Computed values

Compound; Symmetry; System; expt.; Method; Remark; Heat of formation [eV/atom]
K3LiO2; Pn-3m; -; -; DFT (LDA); doubtful: it includes the strain energy of another functional's geometry; -1.38
lead metaantimonate (PbSb2O6); R-3m, rhombohedral; -; -; MACE-MPA-0 (machine-learned potential); -; -1.54
Eu3TiO5; I4/mcm, tetragonal; -; -; PBE+U; -; -3.29
Na2Ga2Se3Te; P3m1; -; -; DFT (LDA); -; -0.62
La2TiFeO6; P4/mmm, tetragonal; -; -; DFT (LDA); -; -3.27
Zr2HfTiO8; Immm; -; -; DFT-PBEsol; -; -3.42
Ga3Al2PAs4; R3m, rhombohedral; -; -; PET-OMat-S (machine-learned potential); -; -0.40
NaCrWS4; P2/m, monoclinic; -; -; DFT (r2SCAN); doubtful: it includes the strain energy of another functional's geometry; -0.90
AuScHf2O6; Pmm2, orthorhombic; -; -; DFT-PBEsol; -; -2.76
barium tritelluride (BaTe3); P-421m, tetragonal; -; -; DFT-PBEsol; -; -0.90
RuRhAl2; P4/mmm, tetragonal; -; -; DFT-PBEsol; -; -0.90
TiMoCo3Al3; R-3m, rhombohedral; -; -; SCAN; doubtful: it includes the strain energy of another functional's geometry; -0.25
Pb3Ti2SnO9; P4/mmm; -; -; revPBE; -; -1.93
Al4Te2SeS; P3m1, trigonal; -; -; r2SCAN+D3(BJ); doubtful: it includes the strain energy of another functional's geometry; -0.62
TiCrCN; R3m, rhombohedral; -; -; DFT-PBE; not the ground state; -0.74
Pd4GeSi3; Pm; -; -; PET-OMat-S (machine-learned potential); -; -0.50
MgGeSi2As4; I-4; -; -; PET-OMat-S (machine-learned potential); -; -0.05
CuInI4; P2/m, monoclinic; -; -; PBE+D3(BJ); -; -0.60
Ca3Ag3PBi2; P-6, hexagonal; -; -; DFT-PBEsol; -; -0.65
AlPd6Au; P4/mmm, tetragonal; -; -; DFT-PBEsol; -; -0.35
BaAl2HfO6; R3, rhombohedral; -; -; DFT-PBE; -; -2.97
Hf2TiSe6; P-3m1, trigonal; -; -; DFT-PBE; doubtful: it includes the strain energy of another functional's geometry; -1.23
nickeline (nickel arsenide); P63/mmc, hexagonal; started as P63/mmc; formation enthalpy = -72 kJ/mol (hexagonal, 298 K); DFT (r2SCAN); -; -0.29
RhCo2; P-3m1, trigonal; -; -; DFT-PBE; -; 0.07